Simulation summary

zinc-blende InN
functional: PBEsol+D3(BJ)
bulk modulus: 145 GPa
measured: InN (wurtzite, P63mc): bulk modulus 144 GPa (X-ray diffraction)

pyrolusite (MnO₂), uniaxial strain ∥ [110]: +0.75%
functional: GGA-PBEsol
net magnetic moment: 0.00 μB/atom

tetragonal CaMgSnO₄ in I4mm, no. 107
functional: GGA-PBEsol
remark: doubtful
hole mass (harmonic mean over directions): 1.302 m_e

rhombohedral LaBiAl₂O₆ in R32, no. 155, biaxially strained by +1.5% in the (0001) plane, cell otherwise fixed
functional: PET-OMAD-S (machine-learned potential)
energy relative to the unstrained cell: 6.970 meV/atom
mean in-plane stress, positive in tension: 6.599 GPa